Computed values

| Crystal | Case | Functional | Remark | Result |
|---|---|---|---|---|
| aqueous cleavage of the Si-P bond of SiH2(OH)-PH2 (a cluster model of phosphorus-doped silicon) by HF with H3O⁺ | 3 further explicit waters, etchant at 1 mol/L, its parts already together, associative path | ωB97M-V/C-PCM//B3LYP-D4 | this method missed its lab check; the change with temperature is unreliable | decadic logarithm of the Eyring–Polanyi rate per bond in s⁻¹ at 80 °C with the pre-formed etchant complex at 1 mol dm⁻³ 3.1 |
| the aqueous cleavage of the Si-Si bond of SiH(SiH3)2-SiH3 (a cluster model of silicon) by HF2⁻ | 2 further explicit waters, etchant at 1 mol/L, associative path | r²SCAN-D4/SMD//B3LYP-D4 | this method missed its lab check; the change with temperature is unreliable | log10 of the pseudo-first-order Eyring rate constant per bond in s⁻¹ at 80 °C and 1 mol/L etchant -4.4 |
| the aqueous cleavage of the Si-Ge bond of Si(GeH3)(OH)2-GeH3 (a cluster model of SiGe) by water | 2 further explicit waters, in pure water, associative path | r²SCAN-D4/SMD//B3LYP-D4 | this method missed its lab check; the change with temperature is unreliable; ωB97M-V's barriers for Ge and SiGe are far above those from measured etch rates | log10 of the Eyring rate constant per bond (s⁻¹) in pure water at 80 °C 1.8; log10 of the Eyring rate constant per bond (s⁻¹) in pure water at 160 °C 2.4 |
| Si-N bond-breaking reaction in wet etching of silicon nitride (modeled as a Si(NH2)F2-NHSiH3 cluster) by aqueous OH⁻ with N(CH3)4⁺ | 3 further explicit waters, etchant at 1 mol/L, its parts already together, associative path | ωB97M-V/C-PCM//B3LYP-D4 | this method missed its lab check; the change with temperature is unreliable; ωB97M-V's Si-N barriers are far below those from measured etch rates | decadic logarithm of the Eyring–Polanyi rate per bond in s⁻¹ at 80 °C with the pre-formed etchant complex at 1 mol dm⁻³ 2.3 |
| Si-O bond cleavage in SiF3-OH by H2PO4⁻ in aqueous solution | 3 further explicit waters, etchant at 1 mol/L, associative path | LC-ωPBE-D3(BJ)/SMD//B3LYP-D4 | this method missed its lab check; the change with temperature is unreliable | log10 of the pseudo-first-order Eyring rate constant per bond in s⁻¹ at 80 °C and 1 mol/L etchant 5.8; log10 of the pseudo-first-order Eyring rate constant per bond in s⁻¹ at 160 °C and 1 mol/L etchant 7.1 |
| aqueous hydrolysis of the silicon model compound SiH(SiH3)2-SiH3 at the Si-Si bond | 6 further explicit waters, in pure water, associative path | PBE0-D3(BJ)/SMD//B3LYP-D4 | this method missed its lab check; the change with temperature is unreliable | log10 of the Eyring rate constant per bond (s⁻¹) in pure water at 80 °C -8.1; log10 of the Eyring rate constant per bond (s⁻¹) in pure water at 160 °C -6.0 |
| breaking of the Si-N bond by OH⁻(aq) in SiN_x modeled as the cluster Si(OH)3-NHSiH3 | 6 further explicit waters, etchant at 1 mol/L, associative path | r²SCAN-D4/SMD//B3LYP-D4 | this method missed its lab check; the change with temperature is unreliable; ωB97M-V's Si-N barriers are far below those from measured etch rates | log10 of the pseudo-first-order Eyring rate constant per bond in s⁻¹ at 80 °C and 1 mol/L etchant 3.4 |
| the aqueous cleavage of the Si-O bond of Si(OH)-O at a corner of the cube Si8O12, whose other corners bear H (a cluster model of SiO2) by HF with H3O⁺ | 3 further explicit waters, etchant at 1 mol/L, its parts already together, associative path | ωB97M-V/C-PCM//B3LYP-D4 | this method missed its lab check; the change with temperature is unreliable | decadic logarithm of the Eyring–Polanyi rate per bond in s⁻¹ at 80 °C with the pre-formed etchant complex at 1 mol dm⁻³ -1.5 |